Computed values

Task: estimate the transition-state theory on r2SCAN+rVV10 result for MoO2Cl2 adsorbed on a full inhibitor layer of dichlorodimethylsilane (bound by SiMe2Cl2 + H* → SiC2H6Cl* + HCl; 2.6 per nm²), less one molecule per cell, on NH<sub>2</sub>/NH-terminated amorphous Si<sub>3</sub>N<sub>4</sub> (4.3 NH<sub>2</sub>/nm², 4.3 NH/nm²) (simulation cell cross-section 1.16 nm²) (remark: not checked against measurements; one patch of a glass that a learned potential made; the slab has a lower form; with estimated vibrations).
Answer: Arrhenius activation energy for molecular desorption (400 °C) 1.13 eV, log10 A (s⁻¹), molecular desorption, 400 °C 17.3, log10 of the first-order rate constant for molecular desorption in s⁻¹ at 250 °C 6.3, log10 of the first-order rate constant for molecular desorption in s⁻¹ at 400 °C 8.8 and log10 of the first-order rate constant for molecular desorption in s⁻¹ at 550 °C 10.3

Task: estimate the transition-state theory on optB88-vdW//r2SCAN+rVV10 result for bis(tert-butylimido)bis(dimethylamido)molybdenum adsorbed on a full inhibitor layer of ethanol (bound by EtOH + OH* → C2H5O* + H2O; 5.4 per nm²) on amorphous Al2O3 with 7.2 OH per nm² (1.11 nm² cell) (remark: not checked against measurements; crowded by its periodic images; one patch of a glass that a learned potential made; the slab has a lower form; with estimated vibrations).
Answer: Arrhenius activation energy for molecular desorption (250 °C) 1.09 eV, log10 of the first-order rate constant for molecular desorption in s⁻¹ at 150 °C 6.7, log10 of the first-order rate constant for molecular desorption in s⁻¹ at 250 °C 9.2 and log10 of the first-order rate constant for molecular desorption in s⁻¹ at 350 °C 10.9

Q: What does transition-state theory on r2SCAN+rVV10 give for bis(ethylcyclopentadienyl)ruthenium adsorbed on a full inhibitor layer of pivalic acid (bound by tBuCOOH + OH* → C5H9O2* + H2O; 2.8 per nm²) on amorphous SiO2 with 4.1 OH per nm² (1.45 nm² cell) (remark: not checked against measurements; one patch of a glass that a learned potential made; the slab has a lower form; with estimated vibrations)?
A: The Arrhenius activation energy for molecular desorption (250 °C) is 0.55 eV, the log10 A (s⁻¹), molecular desorption, 250 °C is 18.2, the log10 of the first-order rate constant for molecular desorption in s⁻¹ at 150 °C is 11.7 and the log10 of the first-order rate constant for molecular desorption in s⁻¹ at 250 °C is 12.9.

Task: estimate the transition-state theory on optB88-vdW//r2SCAN+rVV10 result for tetrakis(dimethylamido)hafnium adsorbed on a full inhibitor layer of CF3COOH (bound by CF3COOH + OH* → C2O2F3* + H2O; 4.2 per nm²), less one molecule per cell, on amorphous HfO<sub>2</sub> surface bearing 6.7 OH groups per nm² (simulation cell cross-section 1.19 nm²) (remark: not checked against measurements; one patch of a glass that a learned potential made; with estimated vibrations).
Answer: Arrhenius activation energy for molecular desorption (250 °C) 1.08 eV, log10 of the first-order rate constant for molecular desorption in s⁻¹ at 150 °C 6.2, log10 of the first-order rate constant for molecular desorption in s⁻¹ at 250 °C 8.7 and log10 of the first-order rate constant for molecular desorption in s⁻¹ at 350 °C 10.4